When FrYTe2 (space group P63/mmc) is calculated with DFT-r2SCAN (remark: without LO-TO splitting), the highest zone-center phonon is 188 cm-1.